Calculated properties

Si(111) covered by 1 ML Cl (one per top Si atom), etch step (*Si)2SiCl2 + Cl(g) → (*Si)SiCl3 + *Si• (Cl• breaking the Si-Si back bond; once the site has reacted with 1 Cl2), lateral cell area of 1.15 nm² by r2SCAN+rVV10 (remark: an adsorbed atom starts beneath the surface; includes the strain of a crowded layer; without the halogen atom's spin-orbit coupling) → zero-point correction to the adsorption energy before reaction 0.01 eV